According to DFT (r2SCAN), ZnFe [No. 123] has a crystallographic density Dx of 8.04 g/cm3, an energy relative to competing phases of 10 meV per atom, a cohesive energy Ec of 3.08 eV/atom and an electronic DOS g(EF) of 0.40 per eV per atom.
According to the study of doping limits (r²SCAN, against HSE06's band edges), SnHgCu2Te2Se2 [No. 5] has an n-type doping limit (E_CBM − EF) of -0.12 eV and a p-type doping limit above the VBM of -0.01 eV.
According to HSEsol, In15AlTe8Se16 [Cm] has a calculated energy gap of 2.20 eV.
According to hybrid DFT (HSE06), Ca2Ba2As2O [No. 139] has a calculated minimum direct band gap of 1.08 eV and a calculated band gap in the presence of spin-orbit coupling of 0.96 eV.